Computed values

formula & symmetry & system & method & remark & result \\
\hline
C4H10N2S4 & P21/c & 8 GPa & vdW-DF3-opt2 & doubtful: the k-mesh, or the interpolation on it, may be too coarse & cell volume per atom 8.5 Å^3/atom \\
BiCu2NdO2Se2 & P4mm & - & HISS & - & magnetic moment per atom 0.38 μ_B/atom \\
HgAgCuSiS4 & I-4 & - & HSE12s & - & cell volume per atom 21.0 Å^3/atom \\
IrFeMn4Ta2 & Pm & - & MACE-MPA-0 (machine-learned potential) & not the ground state; without LO-TO splitting & highest Γ-point phonon frequency 251 cm⁻¹ \\
In3ZnCo8Mn4 & Pm-3m & -1% biaxial strain parallel to (110) & HSE06 hybrid DFT & - & DOS within ~0.4 eV of EF 0.433 states/eV per atom; spin polarization around the Fermi energy -49.16 %; largest single-site spin moment (m_max) 3.901 μ_B \\
Sn3GeSi8 & Cm & [001] axis strained by -2.25%, remaining dimensions unchanged & DFT-LDA & - & calculated band gap 0.00 eV \\
PdRhMo6 & Pm-3 & - & DFT-LDA & - & DOS within ~0.2 eV of EF 1.190 states/eV per atom \\
KrF3 & P21/c & 1 GPa & r2SCAN+D3(BJ) & - & longest F–X distance (X = first-shell neighbor) 1.898 angstrom; relative change in volume ΔV/V0 -5.545 % \\
In4N2PSb & Amm2 & - & PET-MAD-S 1.6 (machine-learned potential) & - & ΘD (elastic) 258.8 K \\
Ni5IrTaTi & Pmm2 & - & r2SCAN meta-GGA & - & compression modulus 239 GPa \\
Mn2SbN & P-6m2 & - & r2SCAN meta-GGA & not the ground state & magnetic moment per atom 1.97 μ_B/atom \\
PbLa2CaO6 & R-3 & - & r2SCAN meta-GGA & - & E_form -2.85 eV/atom \\
PbGe2Si5 & Pmm2 & uniaxially strained by +1.2% along [001] & HSE06 hybrid DFT & - & calculated band gap 0.37 eV \\
In2Pb2S3Po2 & P-3m1 & +0.8% biaxial strain parallel to (0001) & BEEF-vdW & doubtful: the gap is so narrow that the bands may be crossed or inverted & calculated band gap 0.03 eV \\
Mg6Si2NF & Fm-3m & +1.6% equibiaxial strain in (111), other strain components zero & SG4 & - & strain energy Es 4.054 meV per atom; mean in-plane stress σ∥ (positive = tensile) 2.661 GPa \\
In2CoSc3 & P4/mmm & - & MACE-MPA-0 (machine-learned potential) & - & cell volume per atom 20.1 Å^3/atom \\